DFT results

Ga2O3 with an amorphous structure, O atom (bonded to 3 Ga; 3.74 Å from the defect) at interstitial H (charge +1; as a hydroxyl; nearest metals Ga at 2.4 Å, Ga at 2.5 Å, Ga at 2.7 Å, Ga at 3.0 Å and Ga at 3.5 Å) by LAK on r2SCAN geometries (remark: such values missed their lab check; a learned potential made the glass; includes a lasting rearrangement of the glass) => NQCC C_Q for ¹⁷O 2.61 MHz
Ga-Zn-O in the amorphous phase (Ga:Zn at. ratio 1:5), O atom (bonded to 2 Ga and 1 Zn at 1.86 to 1.92 Å), defect-free quenched configuration #7 by HSE06 on r2SCAN geometries (remark: such values missed their lab check; a learned potential made the glass) => NQCC C_Q for ¹⁷O 6.35 MHz
amorphous mixed oxide of indium, gallium and zinc in the atomic proportions 1:3:2, O atom (neighbours Ga at 1.87 Å (which has 4 O), Zn at 1.89 Å (3 O), In at 2.08 Å (5 O); 3.74 Å from the defect) at an O vacancy holding one H (charge -1; as H on metal; the missing O was bonded to 2 In, 1 Ga and 1 Zn; nearest metals Ga at 2.1 Å, In at 2.2 Å, Zn at 2.2 Å, In at 2.4 Å and Zn at 3.2 Å) by HSE06 on r2SCAN geometries (remark: such values missed their lab check; a learned potential made the glass; it may ionize in a larger cell; metals trap two of the electrons, and in HSE06 such forms are almost never as stable as charge +1) => NQCC C_Q for ¹⁷O 5.08 MHz, quadrupolar asymmetry parameter η_Q 0.07
amorphous In-Ga oxide (In:Ga = 1:5), O atom (bonded to 3 Ga; 3.69 Å from the defect) at an O vacancy holding one H (charge +1; as H on metal; the missing O was bonded to 4 Ga; nearest metals Ga at 1.9 Å, Ga at 2.1 Å, Ga at 2.5 Å, Ga at 2.7 Å and Ga at 3.0 Å) by HSE06 on r2SCAN geometries (remark: such values missed their lab check; a learned potential made the glass; the structure isn't a minimum in HSE06; includes a lasting rearrangement of the glass) => NQCC C_Q for ¹⁷O 4.37 MHz
amorphous mixed oxide of indium, gallium and zinc in the atomic proportions 3:2:1, O atom (bonded to 3 In and 1 Zn; 3.35 Å from the defect) at an O vacancy (charge 0; the missing O was bonded to 1 In, 1 Ga and 2 Zn; nearest metals Ga at 1.7 Å, Zn at 2.0 Å, In at 2.4 Å, Zn at 2.5 Å and Ga at 3.2 Å) by LAK on r2SCAN geometries (remark: such values missed their lab check; a learned potential made the glass) => NQCC C_Q for ¹⁷O -2.17 MHz
amorphous mixed oxide of indium, gallium and zinc in the atomic proportions 5:1:6, O atom (bonded to 4 In; 3.71 Å from the defect) at an O vacancy with one H 3.2 Å away (charge -1; as H on metal; the missing O was bonded to 1 In, 1 Ga and 1 Zn; the metals nearest to the vacant site are In at 1.7 Å, In at 2.0 Å, In at 2.3 Å, Zn at 2.3 Å and Zn at 3.7 Å) by DFT (r2SCAN) (remark: such values missed their lab check; a learned potential made the glass; the structure isn't a minimum in HSE06; metals trap two of the electrons, and in HSE06 such forms are almost never as stable as charge +1) => NQCC C_Q for ¹⁷O -2.47 MHz, quadrupolar asymmetry parameter η_Q 0.30
amorphous In-Ga oxide (In:Ga = 1:2), O atom (bonded to 3 In and 1 Ga at 1.88 to 2.43 Å), defect-free, quenched sample 4 by HSE06 on r2SCAN geometries (remark: such values missed their lab check; a learned potential made the glass) => NQCC C_Q for ¹⁷O -3.07 MHz
In-Ga-O in the amorphous phase (In:Ga at. ratio 1:1), O atom (bonded to 1 In and 2 Ga; 1.54 Å from the defect) at interstitial H (charge -1; as a hydroxyl; nearest metals Ga at 2.3 Å, In at 2.6 Å, In at 2.7 Å, Ga at 2.7 Å and Ga at 2.7 Å) by HSE06 on r2SCAN geometries (remark: such values missed their lab check; a learned potential made the glass; metals trap two of the electrons, and in HSE06 such forms are almost never as stable as charge +1; includes a lasting rearrangement of the glass) => NQCC C_Q for ¹⁷O 4.60 MHz
In-Ga-O in the amorphous phase (In:Ga at. ratio 2:1), O atom (bonded to 3 In and 1 Ga; 3.21 Å from the defect) at interstitial H (charge +1; as a hydroxyl; nearest metals In at 2.5 Å, In at 2.6 Å, In at 2.8 Å, Ga at 2.8 Å and In at 3.1 Å) by DFT (r2SCAN) (remark: such values missed their lab check; a learned potential made the glass) => NQCC C_Q for ¹⁷O 1.96 MHz, quadrupolar asymmetry parameter η_Q 0.60
amorphous In-Ga-Zn oxide (In:Ga:Zn = 2:3:1), O atom (bonded to 2 In and 2 Ga; 3.06 Å from the defect) at interstitial H (charge -1; as a hydroxyl; nearest metals Zn at 2.2 Å, In at 2.4 Å, In at 2.6 Å, In at 2.8 Å and Ga at 3.3 Å) by DFT (r2SCAN) (remark: such values missed their lab check; a learned potential made the glass; metals trap two of the electrons, and in HSE06 such forms are almost never as stable as charge +1) => NQCC C_Q for ¹⁷O 3.32 MHz, quadrupolar asymmetry parameter η_Q 0.87
In-Zn-O in the amorphous phase (In:Zn at. ratio 1:5), O atom (bonded to 1 In and 3 Zn; 3.13 Å from the defect) at an O vacancy (charge 0; the missing O was bonded to 1 In and 3 Zn; nearest metals Zn at 1.5 Å, Zn at 2.0 Å, Zn at 2.4 Å, In at 2.5 Å and Zn at 3.1 Å) by HSE06 on r2SCAN geometries (remark: such values missed their lab check; a learned potential made the glass) => NQCC C_Q for ¹⁷O 2.09 MHz
amorphous mixed oxide of indium, gallium and zinc in the atomic proportions 1:2:1, O atom (bonded to 3 Ga; 2.62 Å from the defect) at an O vacancy holding one H (charge -1; as H on metal; the missing O was bonded to 1 In, 1 Ga and 1 Zn; nearest metals Ga at 1.6 Å, Zn at 1.7 Å, In at 2.5 Å, Zn at 3.2 Å and Ga at 3.2 Å) by LAK on r2SCAN geometries (remark: such values missed their lab check; a learned potential made the glass; metals trap two of the electrons, and in HSE06 such forms are almost never as stable as charge +1) => NQCC C_Q for ¹⁷O 4.65 MHz
Ga-Zn-O in the amorphous phase (Ga:Zn at. ratio 1:2), O atom (bonded to 1 Ga and 3 Zn; 3.41 Å from the defect) at an O vacancy holding two H (charge 0; as two H on metals; the missing O was bonded to 2 Ga and 1 Zn; nearest metals Zn at 1.7 Å, Ga at 2.3 Å, Ga at 2.3 Å, Zn at 3.4 Å and Ga at 3.4 Å) by HSE06 on r2SCAN geometries (remark: such values missed their lab check; a learned potential made the glass) => NQCC C_Q for ¹⁷O 2.05 MHz
Ga-Zn-O in the amorphous phase (Ga:Zn at. ratio 5:1), O atom (bonded to 3 Ga at 1.86 to 1.99 Å), defect-free quenched configuration #6 by DFT (r2SCAN) (remark: such values missed their lab check; a learned potential made the glass) => NQCC C_Q for ¹⁷O 6.17 MHz, quadrupolar asymmetry parameter η_Q 0.79
Ga-Zn-O in the amorphous phase (Ga:Zn at. ratio 2:1), O atom (bonded to 2 Ga and 1 Zn; 3.27 Å from the defect) at an O vacancy (charge +2; the missing O was bonded to 2 Ga and 1 Zn; nearest metals Ga at 2.0 Å, Ga at 2.4 Å, Zn at 2.9 Å, Ga at 3.0 Å and Zn at 3.7 Å) by LAK on r2SCAN geometries (remark: such values missed their lab check; a learned potential made the glass; includes a lasting rearrangement of the glass) => NQCC C_Q for ¹⁷O 4.25 MHz
In-Zn-O in the amorphous phase (In:Zn at. ratio 5:1), O atom (bonded to 4 In; 3.10 Å from the defect) at interstitial H (charge -1; as a hydroxyl; nearest metals Zn at 2.2 Å, In at 2.3 Å, In at 2.6 Å, In at 2.8 Å and In at 3.4 Å) by DFT (r2SCAN) (remark: such values missed their lab check; a learned potential made the glass; it may ionize in a larger cell; metals trap two of the electrons, and in HSE06 such forms are almost never as stable as charge +1) => NQCC C_Q for ¹⁷O 1.96 MHz, quadrupolar asymmetry parameter η_Q 0.45